compound, system, method, remark, change in the ferromagnetic slab's spin moment on coating [μB per molecule]
bare Ni(111) surface, "ordered monolayer of the phosphonic acid C7H9O3P (R-PO(OH)2 → RPO3H* + ½ H2, R = benzyl), 3.85 molecules/nm², 2 per cell", rev-vdW-DF2, not checked against measurements; uncertain by about 0.2 μB, 0.2